Simulation summary

amorphous InGaZnO₄ with a low mass density of 5.53 g cm⁻³, Ga atom (bonded to 4 O; 3.51 Å from the defect) at interstitial H (charge -1; as a hydroxyl; nearest metals Zn at 2.4 Å, Ga at 2.5 Å, In at 2.5 Å, In at 2.8 Å and Ga at 3.2 Å) / HSE06 on r2SCAN geometries (remark: such values missed their lab check; a learned potential made the glass; metals trap two of the electrons, and in HSE06 such forms are almost never as stable as charge +1; includes a lasting rearrangement of the glass) / quadrupole coupling C_Q of ⁷¹Ga -11.5 MHz